DFT results

Formula; Space group; Theory; E_form [eV atom⁻¹]
LaI2Br; Cmcm; r2SCAN+rVV10; -1.94
Nb6B2C; P-31m; r2SCAN; -0.38
Mg4P2Te; R-3m; HSE06; -0.69
PbLuInS4; Pnma; HSE06; -1.21
MgZrHg6; Fm-3m, #225; PBEsol; -0.17
PmCuOSe; P4/nmm, #129; r2SCAN; -2.17
NaCa2ReO6; R-3, #148; r2SCAN; -2.48
K2Ti4O9; C2/m, #12; r2SCAN; -3.12
KZr3C2O2; P3m1, #156; PBEsol; -1.79
Y2CI; P6_3/mmc, #194; r2SCAN; -0.94
Si2H2Te; P2_1/m, #11; r2SCAN+rVV10; 0.01
CsCo4P3; P4mm, #99; r2SCAN; -0.49